Computed values

According to PBEsol ΔSCF on r2SCAN+rVV10 geometries, a surface O atom (bonded to Si, and to Si of the adsorbate; 0.8 Å below the adsorbate-free surface's top heavy atom) beside reacted SiMe3(NMe2) (split into C3H9Si (on O) and C3H9N (with CH3 from the slab, with no bond to the surface)) on α-cristobalite SiO2(101) slab carrying 4.9 OCH3 per nm² of surface (coverage 0.61 per nm²) (remark: its lab check passed, but had no case like this; other products may be lower) has a core-level O 1s binding energy (from the vacuum level of the adsorbate-free surface, calibrated to one measured line) of 536.49 eV and a core-level O 1s binding-energy shift (relative to the substrate's own line) of -0.37 eV.
At the r2SCAN ΔSCF on r2SCAN+rVV10 geometries level, an O atom (bonded to C, and to Hf of the surface) of intact adsorbed acetone on fluorinated monoclinic HfO2(-111), with 18.3 F per nm² (coverage 0.76 per nm²) (remark: its lab check passed, but had no case like this; the surface is metastable, as it has a lower form; a bond of the surface opens) shows a core-level O 1s binding energy (from the vacuum level of the adsorbate-free surface, calibrated to one measured line) of 539.42 eV, a core-level O 1s binding-energy shift (relative to the substrate's own line) of 1.58 eV, an initial-state part of the O 1s shift (relative to the substrate's own line) of 0.56 eV and a final-state (screening) part of the O 1s shift (relative to the substrate's own line) of 1.02 eV.
At the HSE06 ΔSCF on r2SCAN+rVV10 geometries level, a surface O atom (bonded to 3 Al; 3.7 Å below the adsorbate-free surface's top heavy atom) beside intact adsorbed AlMe2(OiPr) on amorphous Al2O3 with 7.2 F per nm² (coverage 0.90 per nm²) (remark: its lab check passed, but had no case like this; one small patch, and a learned potential made the glass; the surface is metastable, as it has a lower form; a bond of the surface opens) shows a core-level O 1s binding energy (from the vacuum level of the adsorbate-free surface, calibrated to one measured line) of 537.48 eV and a core-level O 1s binding-energy shift (relative to the substrate's own line) of -0.23 eV.